First-principles data

* NbVP in Pnma, isolated Mn impurity: DFT-r2SCAN (remark: it replaces V) heat of solution at saturation 0.13 eV, change of volume -0.6 Å³ per solute atom, solute moment 2.7 μB
* Ti3GeO8 in C222, self-trapped hole: DFT-r2SCAN trapping energy 0.54 eV, level above valence band 1.57 eV, distortion energy 1.03 eV, hopping barrier 0.11 eV
* CdZn3S4 (100) surface in P-43m, a half-occupied layer of Zn termination above 2 S, from the bulk band edges: DFT-HSE06 electron affinity 3.4 eV
* HoMgSn (101) surface in I4/mmm, a half-occupied layer of Mg termination above Ho: DFT-r2SCAN outer atoms move out from slab middle (Mg) 0.00 Å
* wurtzite AlN in P63mc, (11-20) surface, ending in AlN over AlN: DFT-r2SCAN surface energy 2.5 J/m2
* Y(CN2)F in P21/m, Dy on Y's site, in equilibrium with the phases into which the crystal would decompose: r²SCAN with HSE06 band edges formation energy with Fermi level in mid gap 0.17 eV
* TaPd in P4/nmm, neutral vacancy on the Ta sublattice (VTa), Ta-rich chemical potentials: DFT-r2SCAN formation energy 2.7 eV
* RbYS2 in R-3m, (10-11) surface, ending in half a plane of Rb over S, from the bulk band edges: r²SCAN+rVV10 ionization energy 4.5 eV